{"formula": "AgLiMn2Se6Ti", "sg": "P312", "xc": "MS1", "remark": "doubtful: it includes the strain energy of another functional's geometry", "ΔH_mix relative to Ag2Mn2TiSe6 (P-31m) and Li2Mn2TiSe6 (P-31m) [meV per atom]": -8.845}